Calculated properties

| Formula | Symmetry | Method | Number of electrons in occupied 4p states per As atom | Centre of gravity of the occupied As 4p states with respect to the Fermi energy [eV] |
|---|---|---|---|---|
| HfZrAs | Pnma, no. 62 | r²SCAN | 3.7 | -4.08 |